Calculated properties

ordered Zr0.5Ti0.5NI [#25], selenium atom occupying an iodine lattice site (Se_I) (3-fold site), 1 in every 8 substituted; PBE+D3(BJ) (remark: doubtful); net magnetic moment of the simulation cell (spin only) 0.108 Bohr magnetons; maximum atom-resolved spin moment 0.030 Bohr magnetons
ThHf2O6 [P-31m], N substituting for O, 16.7% N; r2SCAN+D3(BJ)-ATM; net magnetic moment of the simulation cell (spin only) 1 Bohr magnetons; maximum atom-resolved spin moment 0.659 Bohr magnetons
barium iodide (BaI2) [#157], neutral iodine vacancy defect (Vac_I) (4-fold site), supercell size: 27 atoms; DFT-PBEsol; net magnetic moment of the simulation cell (spin only) 1.002 Bohr magnetons; maximum atom-resolved spin moment 0.027 Bohr magnetons
alpha-quartz beryllium fluoride [#152], sulfur atom occupying a fluorine lattice site (S_F), 1 in every 18 substituted; optB86b-vdW; net magnetic moment of the simulation cell (spin only) 1 Bohr magnetons; maximum atom-resolved spin moment 0.535 Bohr magnetons
WMoO6 [Pm], neutral O vacancy (site 1 of 6), 32-atom cell; rVV10 (remark: doubtful); net magnetic moment of the simulation cell (spin only) 0.222 Bohr magnetons; maximum atom-resolved spin moment 0.051 Bohr magnetons
Sr3Sc2Cu2O5S2 [I4/mmm], neutral Sr vacancy (12-fold site), 28-atom cell; RPBE (remark: doubtful); net magnetic moment of the simulation cell (spin only) 0.367 Bohr magnetons; maximum atom-resolved spin moment 0.039 Bohr magnetons
Rb2ZnNiCl6 [#147], neutral chlorine vacancy defect (Vac_Cl), supercell size: 30 atoms; BLYP; net magnetic moment of the simulation cell (spin only) 5 Bohr magnetons; maximum atom-resolved spin moment 1.389 Bohr magnetons
1T-tin(IV) selenide, gallium atom occupying a tin lattice site (Ga_Sn), 1 in every 9 substituted; PBE+D3(BJ) (remark: doubtful: the moment doesn't fit the electron count, so bands are partly filled on this k-mesh); net magnetic moment of the simulation cell (spin only) 0.750 Bohr magnetons; maximum atom-resolved spin moment 0.077 Bohr magnetons
In2AlN3 [#156], germanium atom occupying a nitrogen lattice site (Ge_N) (next to 4 In), x_Ge = 16.7%; DFT-PBE (remark: doubtful); net magnetic moment of the simulation cell (spin only) 0.201 Bohr magnetons; maximum atom-resolved spin moment 0.020 Bohr magnetons
Sn2SeO3 [#166], arsenic atom occupying a selenium lattice site (As_Se), 1 in every 4 substituted; DFT (r2SCAN); net magnetic moment of the simulation cell (spin only) 0.997 Bohr magnetons; maximum atom-resolved spin moment 0.325 Bohr magnetons
Al2B3N5 [#160], lead atom occupying an aluminum lattice site (Pb_Al) (site 2 of 2), 1 in every 8 substituted; mBJ; net magnetic moment of the simulation cell (spin only) 1 Bohr magnetons; maximum atom-resolved spin moment 0.313 Bohr magnetons
BaSrTi2O6 [Amm2], N substituting for O (site 4 of 4), 16.7% N; DFT (LDA); net magnetic moment of the simulation cell (spin only) 0.974 Bohr magnetons; maximum atom-resolved spin moment 0.486 Bohr magnetons
Ge2SiN4 [#6], oxygen atom occupying a nitrogen lattice site (O_N) (site 2 of 8), x_O = 12.5%; DFT-PBEsol; net magnetic moment of the simulation cell (spin only) 0.954 Bohr magnetons; maximum atom-resolved spin moment 0.153 Bohr magnetons
MgMnO2 [#12], chromium atom occupying a manganese lattice site (Cr_Mn), 1 in every 8 substituted; DFT-PBEsol; net magnetic moment of the simulation cell (spin only) 1.058 Bohr magnetons; maximum atom-resolved spin moment 4.014 Bohr magnetons
CdGe2I6 [#164], indium atom occupying a germanium lattice site (In_Ge), 1 in every 8 substituted; rev-vdW-DF2 (remark: doubtful: the moment doesn't fit the electron count, so bands are partly filled on this k-mesh); net magnetic moment of the simulation cell (spin only) 0.556 Bohr magnetons; maximum atom-resolved spin moment 0.155 Bohr magnetons
AlB2N2P [#8], neutral aluminum vacancy defect (Vac_Al), supercell size: 36 atoms; r2SCAN+D3(BJ) (remark: doubtful); net magnetic moment of the simulation cell (spin only) 0.333 Bohr magnetons; maximum atom-resolved spin moment 0.159 Bohr magnetons